DFT results

At the r2SCAN+rVV10 level, initially bare α-quartz SiO2(0001), closed by siloxane bridges, after replacing 1.4 O per nm² by 2 Cl each (1.44 nm² cell) (remark: a rebuilt layer, which a real surface needn't reach; from a provisional projection) shows a mean Cl-Si ICOHP for added Cl bonded to 1 Si of -8.24 eV and a mean Cl-Si bond order (ICOBI) for added Cl bonded to 1 Si of 0.92. At the r2SCAN+rVV10 level, Cl-covered CoSi2(111), Si-Co-Si trilayer terminated (8.2 Cl per nm², starting from the bare surface) (1.10 nm^2 surface supercell) (remark: from a provisional projection) shows a mean Cl-Si ICOHP for added Cl bonded to 1 Si of -7.25 eV and a mean Cl-Si bond order (ICOBI) for added Cl bonded to 1 Si of 0.88. According to r2SCAN+rVV10, β-Si3N4(10-10) with 4.5 NH2 and 4.5 NH per nm², after replacing 1.5 NH2 per nm² by Cl (1.32 nm² cell) (remark: from a provisional projection) has a mean Cl-Si ICOHP for added Cl bonded to 1 Si of -7.07 eV and a mean Cl-Si bond order (ICOBI) for added Cl bonded to 1 Si of 0.80.